Simulation summary

[PET-OMat-S (machine-learned potential)] Be3Cu in C2/m, -1% biaxial strain in the (010) plane: V/N = 9 Å³ per atom
[r2SCAN+rVV10] SnWS4 in Pmma, orthorhombic, +1% uniaxial strain along [010] (remark: doubtful: it relaxed to a cell whose proportions differ from the given one's by over 8%): V/N = 21 Å³ per atom
[MACE-MPA-0 (machine-learned potential)] ordered Mg0.5Zn0.5GeO3 in R3, rhombohedral, -1% biaxial strain in the (0001) plane: V/N = 10 Å³ per atom
[rSCAN] AlInScN3 in Imm2, orthorhombic: V/N = 11 Å³ per atom